Computed values

| Compound | Space group | System | Functional | Average of the two in-plane principal stresses (tension taken as positive) [GPa] |
|---|---|---|---|---|
| hexagonal-diamond germanium | - | +4.5% biaxial (11-20) strain at constant perpendicular cell length | MS-PBEl | 6.239 |
| AgAu<sub>2</sub>Pb | Cmc2<sub>1</sub>, #36 | (100) plane strained biaxially by -2.25% | DFT-PBEsol | -0.278 |
| SrCaPt4Sb4 | P4mm | +3% biaxial strain in the (001) plane | DFT-PBEsol | 2.414 |
| indium bismuthide (InBi) | P4/nmm, #129 | (110) plane strained biaxially by +2.4% | DFT (LDA) | 1.394 |
| Ba<sub>4</sub>Mg<sub>4</sub>AsP<sub>3</sub>O<sub>2</sub> | Amm2, #38 | -4.5% biaxial (010) strain at constant perpendicular cell length | DFT-r2SCAN | -7.559 |
| quaternary Heusler CrFeCoGe | F-43m | +0.8% biaxial strain in the (001) plane | r2SCAN+rVV10 | 1.017 |
| Sb2InSn | P4/mmm | -2% biaxial strain in the (001) plane | DFT-HSE06 | -3.744 |
| Ba<sub>3</sub>Be<sub>3</sub>As<sub>2</sub>PH<sub>3</sub> | R3, #146 | (10-10) plane strained biaxially by +2.4% | DFT-PBEsol | 2.866 |
| Y2Pt2In | P4/mbm | -1.5% biaxial strain in the (001) plane | DFT-r2SCAN | -2.097 |
| Ba<sub>2</sub>ZnAl | Imm2, #44 | (100) plane strained biaxially by -0.75% | N12 | -0.533 |
| Sr<sub>2</sub>CuPd<sub>3</sub>P<sub>4</sub> | P-4m2, #115 | (001) plane strained biaxially by +1.5% | DFT-PBEsol | 2.144 |
| CaSb | P6<sub>3</sub>/mmc, #194 | +4.5% biaxial (0001) strain at constant perpendicular cell length | DFT-HSE06 | 3.612 |